DFT results

crystal  symmetry  system  method  remark  result
orthorhombic As4HgMgSi2  Fmm2, orthorhombic  -  N12-SX  doubtful: it includes the strain energy of another functional's geometry  energy relative to the I-4 order 91.02 meV/atom
BaAg2GeSSe3  Cm  -  r2SCAN  -  lattice constant a 8.356 Å; lattice constant b 10.04 Å; lattice constant c 6.470 Å; density 5.527 g/cm³; mean distance to the nearest neighbour 2.508 Å; β of the conventional cell 129.7 °
U2OsC2  I4/mmm  +3.6% biaxial strain in the (001) plane  LDA  without LO-TO splitting  top optical phonon 684 cm-1
Si2Se3  P-31m  -  LAK  doubtful: it includes the strain energy of another functional's geometry  energy of formation -0.11 eV/atom